DFT results

HSE06 on r2SCAN+rVV10 geometries predicts that Tb-doped polar orthorhombic Hf<sub>0.5</sub>Zr<sub>0.5</sub>O<sub>2</sub> (Pca2₁) with Tb on 12.5% of cation sites and charge-compensating vacancies on 3.12% of O sites (zero stress, one Hf<sub>14</sub>Zr<sub>14</sub>Tb<sub>4</sub>O<sub>62</sub> SQS supercell, coherent switching path through the t-phase) (remark: not checked against measurements; the tetragonal structure is distorted; the reversed state isn't stable) has a barrier to reach the tetragonal phase of 25.5 meV per formula unit.
r2SCAN+rVV10 predicts that Ga-doped polar orthorhombic Hf<sub>0.5</sub>Zr<sub>0.5</sub>O<sub>2</sub> (Pca2₁) with Ga on 12.5% of cation sites and charge-compensating vacancies on 3.12% of O sites (film orientation (111), biaxial strain 0%, one Hf<sub>14</sub>Zr<sub>14</sub>Ga<sub>4</sub>O<sub>62</sub> SQS, switching path: uniform, via tetragonal) (remark: not checked against measurements; the tetragonal structure is distorted; the reversed state isn't stable) has a barrier to reach the tetragonal phase of 13.8 meV per formula unit.
HSE06 on r2SCAN+rVV10 geometries predicts that Gd-doped polar orthorhombic HfO<sub>2</sub> (Pca2₁) with Gd on 12.5% of cation sites and charge-compensating vacancies on 3.12% of O sites (film orientation (111), biaxial strain -2%, one Hf<sub>28</sub>Gd<sub>4</sub>O<sub>62</sub> SQS, switching path: uniform, via tetragonal) (remark: not checked against measurements; the tetragonal structure is distorted; the reversed state isn't stable) has a barrier to reach the tetragonal phase of 35.1 meV per formula unit.